DFT results

compound; case; theory; remark; quadrupole coupling C_Q of ¹⁷O [MHz]; field-gradient asymmetry η
amorphous InGaZnO4 of low density (5.24 g/cm³); "O atom (bonded to 1 In, 1 Ga and 1 Zn; 3.54 Å from the defect) at interstitial H (charge +1; as a hydroxyl; nearest metals Zn at 2.5 Å, In at 2.7 Å, Ga at 3.2 Å, Ga at 3.4 Å and Zn at 3.5 Å)"; r2SCAN; "such values missed their lab check; a learned potential made the glass"; 4.07; 0.63